PBEsol run on OH-terminated α-cristobalite SiO2(101) with 4.9 single Si-OH groups per nm², band of the antisymmetric deformation of CH3 bonded to Si (6 modes per cell) at the reacting site before the step O-SiMe3* + AlCl3 → O-AlCl2* + SiMe3Cl (earlier: SiMe3(NMe2) binds at O-H and loses NMe2 as HNMe2), 1.6 nm² per periodic cell (remark: such values missed their lab check in r2SCAN+rVV10) finished: mean harmonic wavenumber weighted by IR intensity = 1389 cm-1